compound & space group & system & functional & remark & result \\
\hline
Sr3SiO & Imma & - & MS1 & - & hole eff. mass (directional harmonic avg.) 0.184 mₑ \\
diindium pentatelluride (In$_2$Te$_5$) & C2/m & - & r2SCAN+D3(BJ)-ATM & doubtful & hole eff. mass (directional harmonic avg.) 0.312 mₑ \\
Rb$_2$CdSnTe$_4$ & I$\bar{4}$2m & - & DFT (PBEsol) & - & hole eff. mass (directional harmonic avg.) 0.695 mₑ \\
Na$_3$Cu$_3$P$_2$S$_8$ & P1 & - & PBEsol+D3 & doubtful & hole eff. mass (directional harmonic avg.) 1.073 mₑ \\
SnPt$_2$Se$_6$ & P$\bar{3}$1m & 2D sheet, 1-layer & mBEEF & doubtful & hole eff. mass (directional harmonic avg.) 0.673 mₑ \\
Sn2O3 & R-3 & sheet, 1 layer & r2SCAN meta-GGA & - & hole eff. mass (directional harmonic avg.) 1.250 mₑ \\
MgHgZn2Se2S2 & Cm & - & r2SCAN+D4 & - & hole eff. mass (directional harmonic avg.) 0.512 mₑ; mixing energy relative to MgHgZn$_2$Se$_4$ and MgHgZn$_2$S$_4$ in the Cm structure -0.082 meV per atom \\
MgCd4O5 & I-4 & - & DFT (PBEsol) & doubtful: the gap is so narrow that the bands may be inverted & hole eff. mass (directional harmonic avg.) 0.202 mₑ \\
Sr$_3$CoC$_3$P$_3$ & P6$_3$/m & - & r2SCAN+rVV10 & doubtful & hole eff. mass (directional harmonic avg.) 2.471 mₑ \\
Ti$_2$Ru$_3$Sb$_2$ & R3m & - & DFT (PBEsol) & - & hole eff. mass (directional harmonic avg.) 0.688 mₑ; G$_H$ 89.66 GPa; Young's modulus E in the Hill approximation 233.4 GPa; elastic tensor component C$_{11}$ 327.6 GPa; elastic tensor component C$_{12}$ 139.0 GPa \\
La$_2$PbI$_2$ & P$\bar{3}$m1 & 2D sheet, 1-layer & r2SCAN+rVV10 & - & hole eff. mass (directional harmonic avg.) 0.540 mₑ \\
Co$_2$Se$_2$BrCl & P$\bar{1}$ & - & rVV10 & doubtful: it relaxed to a cell whose proportions differ from the given one's by over 8% & hole eff. mass (directional harmonic avg.) 1.735 mₑ; G$_H$ 20.22 GPa; Young's modulus E in the Hill approximation 51.88 GPa; highest Gamma-point phonon wavenumber of the calculated cell 283.3 cm^-1; mixing energy relative to CoSeBr and CoSeCl in the C2/m structure 0.808 meV per atom; polycrystalline Poisson's ratio ν (Hill average) 0.283 \\
CdAl$_4$Sb$_4$Se & Cm & - & DFT (PBEsol) & - & hole eff. mass (directional harmonic avg.) 0.193 mₑ; median ħω of optical transitions 3.562 eV \\
Ta$_2$VO$_6$ & C2/m & - & r2SCAN meta-GGA & doubtful & hole eff. mass (directional harmonic avg.) 6.262 mₑ \\
Ca$_2$LaYAg$_2$Te$_6$ & C2/m & - & DFT (PBEsol) & - & hole eff. mass (directional harmonic avg.) 0.348 mₑ; G$_H$ 19.19 GPa; Young's modulus E in the Hill approximation 49.68 GPa; highest Gamma-point phonon wavenumber of the calculated cell 168.5 cm^-1; mixing energy relative to CaLaAgTe$_3$ and CaYAgTe$_3$ in the Cmcm structure -1.006 meV per atom; polycrystalline Poisson's ratio ν (Hill average) 0.294 \\
Li$_8$O$_2$BrCl$_3$ & Amm2 & - & DFT (PBEsol) & doubtful & hole eff. mass (directional harmonic avg.) 1.715 mₑ \\